compound, symmetry, theory, bulk modulus [GPa]
tetragonal Ti2MoNbC4, "P4mm, tetragonal", PET-MAD-S 1.6 (machine-learned potential), 259
AgBO2, I-42d, GGA-PBEsol, 208
tetragonal HfNi6Sb, "P4/mmm, tetragonal", GGA-PBEsol, 197
rhombohedral Ti2Ru3Sb2, "R3m, rhombohedral", PET-MAD-S 1.6 (machine-learned potential), 171
tetragonal ZrCuAl5, "P4/mmm, tetragonal", PET-OMAD-S (machine-learned potential), 96
monoclinic Zn5NiO6, "C2/m, monoclinic", GGA-PBEsol, 192
tetragonal TaNbN, "P4/nmm, tetragonal", r²SCAN, 269
trigonal K2BiF6, "P-3m1, trigonal", SevenNet-0 (machine-learned potential), 20
Ta2WMoC4, P3m1, PET-OMAD-S (machine-learned potential), 315
triclinic Mo8CrW, "P-1, triclinic", PET-OMat-S (machine-learned potential), 247
orthorhombic W3Mo6Mn2Cr, "Imm2, orthorhombic", MACE-MPA-0 (machine-learned potential), 276
monoclinic Ag2SnSTeSe, "Cc, monoclinic", optPBE-vdW, 39